{"compound": "Ni-Cu compound Ni₃Cu₄", "space_group": "C2/m", "system": "(001)-oriented surface, film thickness 10.4 Å", "method": "DFT (PBEsol)", "density of electronic states g(E) within roughly 0.2 eV on either side of the Fermi level [states/eV per atom]": 1.034, "spin polarization P close to the Fermi level [%]": -32.99, "maximum local spin moment [μ_B]": 0.348}
{"compound": "Sc2NiAl", "space_group": "P4/mmm", "system": "(110) surface, 9.1 Å film", "method": "HSEsol", "density of electronic states g(E) within roughly 0.2 eV on either side of the Fermi level [states/eV per atom]": 0.632}
{"compound": "LaNiAgSi2", "space_group": "P4/nmm", "system": "(100) surface, 4.2 Å film", "method": "DFT-LDA", "remark": "doubtful", "density of electronic states g(E) within roughly 0.2 eV on either side of the Fermi level [states/eV per atom]": 0.519}
{"compound": "TiVGe (titanium vanadium germanide)", "space_group": "P4/nmm", "system": "(001)-oriented surface, film thickness 14.0 Å", "method": "DFT (PBEsol)", "density of electronic states g(E) within roughly 0.2 eV on either side of the Fermi level [states/eV per atom]": 0.984, "spin polarization P close to the Fermi level [%]": 27.60, "maximum local spin moment [μ_B]": 0.510}
{"compound": "Ba-Sr-Pt-Zn compound BaSrPtZn", "space_group": "R3m", "system": "(112̄0)-oriented surface, film thickness 4.4 Å", "method": "DFT (PBEsol)", "density of electronic states g(E) within roughly 0.2 eV on either side of the Fermi level [states/eV per atom]": 0.368}
{"compound": "BaAg5Zn2", "space_group": "Immm", "system": "(010) surface, 11.4 Å film", "method": "BLYP", "remark": "doubtful", "density of electronic states g(E) within roughly 0.2 eV on either side of the Fermi level [states/eV per atom]": 0.384}
{"compound": "InGa2N2As", "space_group": "Imm2", "system": "(010) surface, 5.4 Å film", "method": "HSE06 hybrid DFT", "density of electronic states g(E) within roughly 0.2 eV on either side of the Fermi level [states/eV per atom]": 0.174}
{"compound": "Nb-W compound NbW", "space_group": "Cmmm", "system": "(010)-oriented surface, film thickness 4.5 Å", "method": "LDA+SOC", "density of electronic states g(E) within roughly 0.2 eV on either side of the Fermi level [states/eV per atom]": 1.163}
{"compound": "Mn-Fe compound Mn₂Fe₅", "space_group": "P1̄", "system": "(100)-oriented surface, film thickness 8.7 Å", "method": "GAM", "density of electronic states g(E) within roughly 0.2 eV on either side of the Fermi level [states/eV per atom]": 1.003, "spin polarization P close to the Fermi level [%]": -70.40, "maximum local spin moment [μ_B]": 3.965}
{"compound": "MgTi₄InN₂ (magnesium titanium indium nitride)", "space_group": "P6̄m2", "method": "r2SCAN+D3(BJ)-ATM", "density of electronic states g(E) within roughly 0.2 eV on either side of the Fermi level [states/eV per atom]": 0.555}
{"compound": "Ba4SbS2", "space_group": "Cmcm", "system": "(010) surface, 14.6 Å film", "method": "r2SCAN+D4", "density of electronic states g(E) within roughly 0.2 eV on either side of the Fermi level [states/eV per atom]": 0.569}
{"compound": "La6RhCo", "space_group": "R-3", "system": "(11-20) surface, 10.1 Å film", "method": "DFT (PBEsol)", "density of electronic states g(E) within roughly 0.2 eV on either side of the Fermi level [states/eV per atom]": 1.290}
{"compound": "PdIn2", "space_group": "I4/mcm", "system": "(100) surface, 13.1 Å film", "method": "WC", "density of electronic states g(E) within roughly 0.2 eV on either side of the Fermi level [states/eV per atom]": 0.415}
{"compound": "Rh-Cu-Al compound Rh₂CuAl₃", "space_group": "P4/mmm", "method": "r2SCAN meta-GGA", "density of electronic states g(E) within roughly 0.2 eV on either side of the Fermi level [states/eV per atom]": 0.220}
{"compound": "Hf₂PdH₂ (hafnium palladium hydride)", "space_group": "I4/mmm", "system": "(101)-oriented surface, film thickness 6.1 Å", "method": "DFT (PBEsol)", "density of electronic states g(E) within roughly 0.2 eV on either side of the Fermi level [states/eV per atom]": 0.777}
{"compound": "Ta-Ru compound Ta₅Ru₃", "space_group": "P4/mmm", "system": "(110)-oriented surface, film thickness 4.5 Å", "method": "HISS", "remark": "doubtful", "density of electronic states g(E) within roughly 0.2 eV on either side of the Fermi level [states/eV per atom]": 0.787}